Simulation summary

DD-PBE0 on HSE06 geometries run on B1 MgO, Tc replacing Mg (Tc_{Mg}), charge 0, spin 1/2, about D4h symmetry, nucleus: Mg with 6 O at 2.09 to 2.12 Å, 2.99 Å from the atom with the most spin, mean of 4 alike (remark: the isotropic part lacks core polarization) finished: isotropic HFCC of magnesium-25 = -0.06 MHz, b(²⁵Mg) = (A∥ − a)/2 = -0.15 MHz